Computed values

1. Ba3SrMg4F16 in Cm: r²SCAN (remark: signs depend on the cell's orientation) Pockels tensor component r31 -1.80 pm/V, Pockels tensor component r13 0.67 pm/V, Pockels tensor component r23 0.67 pm/V, Pockels tensor component r62 0.36 pm/V, Pockels tensor component r33 -0.36 pm/V, Pockels tensor component r11 0.34 pm/V
2. AlLa₃S₆ in Cmc2₁: r²SCAN and r²SCAN+rVV10 (remark: signs depend on the cell's orientation) Pockels tensor component r33 1.49 pm/V, Pockels tensor component r23 -1.15 pm/V, Pockels tensor component r13 -1.14 pm/V, Pockels tensor component r51 -1.05 pm/V, Pockels tensor component r42 -0.72 pm/V
3. Ag₂CdSSiTe₃ in Cm: r²SCAN and r²SCAN+rVV10 (remark: signs depend on the cell's orientation) Pockels tensor component r53 2.51 pm/V, Pockels tensor component r33 -0.74 pm/V, Pockels tensor component r62 0.56 pm/V, Pockels tensor component r21 0.28 pm/V
4. Cd5OS4 in I-4m2: r²SCAN (remark: signs depend on the cell's orientation) Pockels tensor component r13 1.33 pm/V, Pockels tensor component r51 1.03 pm/V
5. ordered Ba₀.₅Ca₀.₅TiN₂ in P4mm: r²SCAN (remark: signs depend on the cell's orientation) Pockels tensor component r51 -1.15 pm/V, Pockels tensor component r13 -0.80 pm/V, Pockels tensor component r33 0.11 pm/V
6. Al₅AuTe₈ in P-42m: r²SCAN and r²SCAN+rVV10 (remark: signs depend on the cell's orientation) Pockels tensor component r63 3.67 pm/V, Pockels tensor component r41 2.86 pm/V
7. CsErS₄Si in P2₁2₁2₁: r²SCAN and r²SCAN+rVV10 (remark: signs depend on the cell's orientation) Pockels tensor component r52 0.70 pm/V, Pockels tensor component r63 0.30 pm/V, Pockels tensor component r41 0.23 pm/V
8. ordered Zr₀.₅Ti₀.₅O₂ in P2₁2₁2: r²SCAN (remark: signs depend on the cell's orientation) Pockels tensor component r52 -11.7 pm/V, Pockels tensor component r41 -10.8 pm/V, Pockels tensor component r63 -0.85 pm/V
9. CdLiO₄P in Pna2₁: r²SCAN (remark: signs depend on the cell's orientation) Pockels tensor component r23 -1.31 pm/V, Pockels tensor component r13 -0.66 pm/V, Pockels tensor component r42 -0.30 pm/V, Pockels tensor component r33 -0.26 pm/V, Pockels tensor component r51 -0.16 pm/V
10. Sn4SeS3 in Pm: r²SCAN and r²SCAN+rVV10 (remark: signs depend on the cell's orientation) Pockels tensor component r51 0.51 pm/V, Pockels tensor component r53 0.43 pm/V, Pockels tensor component r42 0.40 pm/V, Pockels tensor component r31 -0.23 pm/V
11. Ca4TbO(BO3)3 in Cm: r²SCAN (remark: signs depend on the cell's orientation) Pockels tensor component r53 0.81 pm/V, Pockels tensor component r13 0.73 pm/V, Pockels tensor component r23 -0.66 pm/V, Pockels tensor component r51 0.42 pm/V
12. SrHfGe2O7 in C2: r²SCAN (remark: signs depend on the cell's orientation) Pockels tensor component r63 0.36 pm/V, Pockels tensor component r12 -0.32 pm/V